Computed values

DFT-PBE gives antimony at the sulfur position (next to 3 Sn) in rhombohedral HfSn3S8 (space group #166) (sublattice concentration 1/32) a total spin moment ms of the cell of 1 μB and a largest local spin magnetic moment μ_spin of 0.176 μB. DFT-PBEsol predicts that a neutral Ta interstitial in M'-YTaO4 (space group P2/c) (24-atom cell) has a total spin moment ms of the cell of 0.999 μB and a largest local spin magnetic moment μ_spin of 0.341 μB. PW91 predicts that Cu substituting for Mg in MgZn3O4 (space group P3m1) (1 in 4) has a total spin moment ms of the cell of 1 μB and a largest local spin magnetic moment μ_spin of 0.576 μB. DFT-PBE gives cobalt at the silicon position (next to 4 Ge) in orthorhombic SiGe (space group #38) (-1.2% biaxial strain in the (100) plane (cubic {110}), 1 in 16 substituted) (remark: doubtful: the moment doesn't fit the electron count, so bands are partly filled on this k-mesh) a total spin moment ms of the cell of 0.667 μB and a largest local spin magnetic moment μ_spin of 0.512 μB. DFT-PBE gives zinc at the aluminum position in tetragonal barium aluminum tantalate (space group #123) (sublattice concentration 1/4) (remark: doubtful) a total spin moment ms of the cell of 1 μB and a largest local spin magnetic moment μ_spin of 0.145 μB. DFT-PBE predicts that In substituting for Zr in Ba2ZrSnO6 (space group P4/mmm) (1 in 4) (remark: doubtful) has a total spin moment ms of the cell of 0.472 μB and a largest local spin magnetic moment μ_spin of 0.025 μB. revPBE predicts that nitrogen at the oxygen position (site 8 of 8) in rhombohedral VS2O8 (space group #146) (sublattice concentration 1/24) has a total spin moment ms of the cell of 2 μB and a largest local spin magnetic moment μ_spin of 0.989 μB. r²SCAN+rVV10 predicts that triclinic In8O11N (space group #1) (middle one of the dopant pairs) has a total spin moment ms of the cell of 2 μB and a largest local spin magnetic moment μ_spin of 0.674 μB. PBEsol+D3 predicts that a neutral zinc monovacancy in tetragonal MgZnO2 (space group #123) (+3% biaxial strain in the (001) plane, 32-atom supercell) (remark: doubtful) has a total spin moment ms of the cell of 0.424 μB and a largest local spin magnetic moment μ_spin of 0.053 μB. DFT-PBEsol gives a neutral lithium-on-tin antisite in rhombohedral lithium tin trichloride (space group #161) (periodic cell with 30 atoms) (remark: doubtful) a total spin moment ms of the cell of 1 μB and a largest local spin magnetic moment μ_spin of 0.385 μB. RPBE gives a neutral gallium monovacancy in rhombohedral LuIn2GaO6 (space group #146) (periodic cell with 40 atoms) a total spin moment ms of the cell of 3 μB and a largest local spin magnetic moment μ_spin of 0.377 μB. DFT-PBEsol predicts that a neutral potassium monovacancy in trigonal potassium hexafluorogermanate (space group #147) (periodic cell with 27 atoms) has a total spin moment ms of the cell of 1 μB and a largest local spin magnetic moment μ_spin of 0.050 μB. DFT (LDA) predicts that sulfur at the nitrogen position (site 1 of 2) in beta-silicon nitride (space group #176) (sublattice concentration 1/16) (remark: doubtful) has a total spin moment ms of the cell of 0.006 μB and a largest local spin magnetic moment μ_spin of 0.000 μB. DFT-PBEsol predicts that aluminum at the tin position (site 2 of 3) in monoclinic Ge2Sn3SiN8 (space group #6) (sublattice concentration 1/6) (remark: doubtful: the moment doesn't fit the electron count, so bands are partly filled on this k-mesh) has a total spin moment ms of the cell of 0.750 μB and a largest local spin magnetic moment μ_spin of 0.130 μB. PBE+D3(BJ) predicts that the neutral molybdenum self-interstitial in hexagonal WMoO4 (space group #187) (periodic cell with 24 atoms) (remark: doubtful: the moment doesn't fit the electron count, so bands are partly filled on this k-mesh) has a total spin moment ms of the cell of 0.997 μB and a largest local spin magnetic moment μ_spin of 1.071 μB. PBE+D3(BJ) predicts that the neutral oxygen self-interstitial in orthorhombic Te6O11Br2 (space group #63) (periodic cell with 38 atoms) has a total spin moment ms of the cell of 2 μB and a largest local spin magnetic moment μ_spin of 1.259 μB. DFT-HSE06 gives Cu substituting for Cd (3-fold site) in Cd2AsCl (space group P3m1) (under -1.2% of biaxial strain in the (0001) plane (on the ordered crystal's own axes), 5.56% Cu) a total spin moment ms of the cell of 2.995 μB and a largest local spin magnetic moment μ_spin of 0.202 μB. PBE+D3 gives a neutral magnesium monovacancy in rhombohedral InGaMgO4 (space group #160) (periodic cell with 28 atoms) a total spin moment ms of the cell of 2 μB and a largest local spin magnetic moment μ_spin of 0.482 μB. DFT-PBEsol gives a neutral oxygen monovacancy (4-fold site) in monoclinic Ba2LaNbO6 (space group #12) (periodic cell with 40 atoms) (remark: doubtful: the moment doesn't fit the electron count, so bands are partly filled on this k-mesh) a total spin moment ms of the cell of 0.789 μB and a largest local spin magnetic moment μ_spin of 0.048 μB. revPBE gives sulfur at the chlorine position in potassium chloride (sublattice concentration 1/16) a total spin moment ms of the cell of 1 μB and a largest local spin magnetic moment μ_spin of 0.941 μB. PBE0 gives Cu substituting for Zn (site 2 of 2) in MgCd3Zn2O6 (space group P3m1) (16.7% Cu) a total spin moment ms of the cell of 1 μB and a largest local spin magnetic moment μ_spin of 0.778 μB. PBE0 gives magnesium at the silicon position (next to 4 Si) in tetragonal Ge2Si5C (space group #82) (sublattice concentration 1/20) (remark: doubtful: a missing or small moment may come from starting with too little spin, or none) a total spin moment ms of the cell of 0.000 μB and a largest local spin magnetic moment μ_spin of 0.000 μB. DFT-r2SCAN predicts that a neutral gallium monovacancy in tetragonal GaScN2 (space group #115) (periodic cell with 32 atoms) has a total spin moment ms of the cell of 3 μB and a largest local spin magnetic moment μ_spin of 0.468 μB. AM05 predicts that a neutral Cu interstitial in monoclinic HfO2 (space group P21/c) (24-atom cell) has a total spin moment ms of the cell of 0.998 μB and a largest local spin magnetic moment μ_spin of 0.190 μB. DFT-PBE gives a neutral magnesium monovacancy in trigonal MgCd2O3 (space group #164) (periodic cell with 24 atoms) a total spin moment ms of the cell of 2 μB and a largest local spin magnetic moment μ_spin of 0.204 μB. PBE+D3(BJ) gives antimony at the magnesium position in trigonal SrMg2N2 (space group #164) (12.5% Sb substitution) (remark: doubtful) a total spin moment ms of the cell of 0.111 μB and a largest local spin magnetic moment μ_spin of 0.035 μB. DFT-r2SCAN gives the neutral fluorine self-interstitial in rhombohedral CdPtF6 (space group #148) (periodic cell with 32 atoms) a total spin moment ms of the cell of 1 μB and a largest local spin magnetic moment μ_spin of 0.156 μB. DFT-PBEsol gives nitrogen at the oxygen position (site 8 of 8) in trigonal MgZn7O8 (space group #156) (4.17% N substitution) (remark: doubtful: the moment doesn't fit the electron count, so bands are partly filled on this k-mesh) a total spin moment ms of the cell of 0.750 μB and a largest local spin magnetic moment μ_spin of 0.248 μB. DFT-PBE predicts that a neutral cadmium monovacancy in cadmium telluride (periodic cell with 32 atoms) (remark: doubtful) has a total spin moment ms of the cell of 0.137 μB and a largest local spin magnetic moment μ_spin of 0.011 μB. WC gives lithium at the germanium position (next to 2 Se and 1 Te) in a sheet of Ge4Se3Te (sublattice concentration 1/16) (remark: doubtful) a total spin moment ms of the cell of 0.484 μB and a largest local spin magnetic moment μ_spin of 0.105 μB. DFT-PBEsol gives iodine at the tellurium position (site 1 of 2) in trigonal WMo3Se6Te2 (space group #156) (sublattice concentration 1/6) (remark: doubtful) a total spin moment ms of the cell of 0.032 μB and a largest local spin magnetic moment μ_spin of 0.006 μB. DFT (LDA) predicts that a neutral nitrogen-on-aluminum antisite in a sheet of aluminum nitride (periodic cell with 32 atoms) (remark: doubtful) has a total spin moment ms of the cell of 0.414 μB and a largest local spin magnetic moment μ_spin of 0.074 μB.